Within r²SCAN+rVV10 in VASP, HfCl4 adsorbate on TiN(111) with a mixed O/O-H termination (2:1) that completely fills the next-layer N sites (adsorbed without dissociation, 1.08/nm²) (remark: not checked against measurements; an idealized termination) is found to have an adsorbate binding energy E_b (more negative = stronger binding) of -1.39 eV.
iPrOH adsorbed on amorphous SiO2 with 4.1 F per nm² (adsorbed without dissociation, 0.69/nm²) was studied in ωB97M-V//r²SCAN+rVV10 (remark: not checked against measurements; one small patch, and a learned potential made the glass; the surface is metastable, as it has a lower form), where its adsorbate binding energy E_b (more negative = stronger binding) equals -0.60 eV.
Within RPBE-D3//r²SCAN+rVV10, ZnMe2 adsorbed on fluorinated α-Al2O3(0001), with 15.3 bridging F per nm² (coverage 0.73 per nm², intact) (remark: not checked against measurements) is found to have an adsorbate binding energy E_b (more negative = stronger binding) of -0.32 eV.
adsorbed BBr3 on W(110) was studied in rev-vdW-DF2 (remark: this method missed its lab check; some starts fell apart, so it may be short-lived), where its adsorption energy ΔE_ads (exothermic negative) equals -0.81 eV and its energy of formation from HBr(g), BH3(g) and H2(g) equals -2.90 eV.
H2Se/anatase-TiO2(101), clean surface (adsorbed without dissociation, 0.86/nm²) was studied in r²SCAN+rVV10 (remark: not checked against measurements), where its adsorbate binding energy E_b (more negative = stronger binding) equals -0.71 eV.
Within HSE06-D3//r²SCAN+rVV10, CF3COOH adsorbed on Si(111), with one H on each top Si atom (coverage 0.87 per nm², intact) (remark: not checked against measurements; at best metastable, as a reacted form is lower in r2SCAN+rVV10) is found to have an adsorbate binding energy E_b (more negative = stronger binding) of -0.27 eV.
Within r²SCAN+rVV10, Hf(NMe2)4 adsorbed on Ir(111), with a quarter layer of O in fcc hollows (2×2) (adsorbed without dissociation, 0.98/nm²) (remark: not checked against measurements) is found to have an adsorbate binding energy E_b (more negative = stronger binding) of -3.80 eV.
Si2Cl6 adsorbed on Ge(100)-(2×1), with one Cl on each dimer atom (coverage 0.78 per nm², intact) was studied in r²SCAN+rVV10 (remark: not checked against measurements), where its adsorbate binding energy E_b (more negative = stronger binding) equals -0.39 eV.